Computed values

TiPSe, (001) film, about 12 Å thick (on the ordered crystal's own axes), with Te for the outermost Se | r2SCAN | work function: 5.01 eV
MgBe2Zn2S5(11-20) (#160), 7.3 Å thick film | SCAN+rVV10 | valence band maximum below the vacuum level: 6.49 eV
BaScP(1 0 1) (#129), 7.8 Å thick film | PBEsol | work function: 2.33 eV
ordered Cs0.5Rb0.5Au(1 1 0) (#38), 12.1 Å thick film | PET-OMat-S (machine-learned potential) | specific surface energy: 0.12 J/m2
LiSn3BiTe5(11-20) (#160), 4.4 Å thick film | HSEsol | computed minimum direct band gap: 1.556 eV
BaZn2Sb2 (#139), S on the Sb site (SSb), 1 out of 10 | SevenNet-0 (machine-learned potential) | ΔE_sub: -0.63 eV
BaGeOsO6 (#149), neutral Cu at an interstitial site (Cu_i), 27 atoms per supercell | PBE0 (remark: doubtful: differences from other cells or methods may come from unequal k-meshes, smearings or other settings) | highest spin moment of any atom: 0.988 μB
InGaAl8As4Sb6 (#6) | r2SCAN | CBM effective mass: 0.10 m₀
Au5Sn (R32), (10-10) surface, 4.4 Å film | PBEsol | work function: 4.89 eV
K3CoN6O12 (#202), neutral missing K atom (VK) (site 1 of 2), supercell size: 44 atoms, reference: pure elements | r2SCAN | defect formation energy: 5.59 eV
Ta4VMo (#139) | HISS | computed band gap: 0.00 eV
Sc3InAl2N6 (#164), neutral Al on the Sc site (AlSc) (site 2 of 2), 48 atoms per supercell | r2SCAN | average outward breathing displacement of the defect's nearest neighbours: -0.089 Å | largest displacement of a host atom: 0.089 Å